Simulation summary

r2SCAN meta-GGA run on (210) tetragonal Sc5MgCu4 surface in P4/m, No. 83 finished: surface formation energy = 1.45 J m⁻²
r2SCAN+rVV10 run on Ge2Ta2O7 in Cmc21 finished: density ρ = 7.20 g/cm^3, ΔE vs. competing phases = 168 meV atom⁻¹, atomization energy per atom = 6.41 eV atom⁻¹
r2SCAN+rVV10 run on tetragonal BaScSbS in P4/nmm, No. 129 finished: magnetic moment = 0.00 μB/atom
r2SCAN meta-GGA run on α-Ta5Si3, face: (0 0 1) finished: average surface energy of the equilibrium crystal shape = 2.54 J m⁻², proportion of the equilibrium particle surface occupied by the dominant facet type = 45 %, Wulff shape flatness = 1, Wulff shape elongation = 1.01, sphericity of the equilibrium crystal shape = 0.96, 5 nm particle formation energy = -0.355 eV atom⁻¹